First-principles data

Crystal	System	Functional	Remark	Result
gas-phase reaction LaCl2(SH) → LaCl2 + SH	-	a collision-limit estimate on PBE0-D3(BJ)	not checked against measurements	log10 of an upper bound on the high-pressure rate constant in s⁻¹ (200 °C) -26.0; log10 of an upper bound on the high-pressure rate constant in s⁻¹ (300 °C) -18.5; log10 of an upper bound on the high-pressure rate constant in s⁻¹ (400 °C) -13.3
gas-phase reaction W(CO)5(OH2) → W(CO)4(OH2) + CO	-	a collision-limit estimate on CCSD(T)//PBE0-D3(BJ)	not checked against measurements	log10 of an upper bound on the high-pressure rate constant in s⁻¹ (200 °C) 0.9; log10 of an upper bound on the high-pressure rate constant in s⁻¹ (300 °C) 3.9; log10 of an upper bound on the high-pressure rate constant in s⁻¹ (400 °C) 5.9
gas-phase reaction ZrCp(OtBu)3 → ZrCp(OtBu)2 + OtBu	-	a collision-limit estimate on ωB97M(2)//PBE0-D3(BJ)	not checked against measurements	log10 of an upper bound on the high-pressure rate constant in s⁻¹ (200 °C) -30.4; log10 of an upper bound on the high-pressure rate constant in s⁻¹ (300 °C) -21.5; log10 of an upper bound on the high-pressure rate constant in s⁻¹ (400 °C) -15.3
gas-phase reaction Ni(allyl)(hfac) → Ni(allyl) + hfac	hfac: hexafluoroacetylacetonato	a collision-limit estimate on CCSD(T)//PBE0-D3(BJ)	not checked against measurements; the program warned about an electronic state; a large T1 diagnostic	log10 of an upper bound on the high-pressure rate constant in s⁻¹ (200 °C) -36.4; log10 of an upper bound on the high-pressure rate constant in s⁻¹ (300 °C) -26.3; log10 of an upper bound on the high-pressure rate constant in s⁻¹ (400 °C) -19.2
gas-phase reaction Ge(nBu)Cl3 → GeCl3 + nBu	-	a collision-limit estimate on ωB97M-V//PBE0-D3(BJ)	not checked against measurements	log10 of an upper bound on the high-pressure rate constant in s⁻¹ (200 °C) -15.0; log10 of an upper bound on the high-pressure rate constant in s⁻¹ (300 °C) -8.8; log10 of an upper bound on the high-pressure rate constant in s⁻¹ (400 °C) -4.4
gas-phase reaction TeCl(NEtMe) → TeCl + NEtMe	-	a collision-limit estimate on CCSD(T)//PBE0-D3(BJ)	not checked against measurements; spin-orbit coupling is treated only roughly	log10 of an upper bound on the high-pressure rate constant in s⁻¹ (200 °C) -3.3; log10 of an upper bound on the high-pressure rate constant in s⁻¹ (300 °C) 0.5; log10 of an upper bound on the high-pressure rate constant in s⁻¹ (400 °C) 3.2
gas-phase reaction MoEt6 → MoEt5 + Et	-	a collision-limit estimate on ωB97M(2)//PBE0-D3(BJ)	not checked against measurements	log10 of an upper bound on the high-pressure rate constant in s⁻¹ (200 °C) 10.1; log10 of an upper bound on the high-pressure rate constant in s⁻¹ (300 °C) 12.0